| Crystal | Space group | Case | Functional | Result |
|---|---|---|---|---|
| RbBa7W8O32 | P1 | - | B3LYP | V/N 18 A^3/atom |
| CdSiN<sub>2</sub> | Pna2<sub>1</sub> | V<sub>N</sub> defect | the study of a defect in DD-RSH-CAM (with r2SCAN+rVV10's lattice and size correction) | DD-RSH-CAM depth of the defect's deepest level from the nearer band edge 0.92 eV |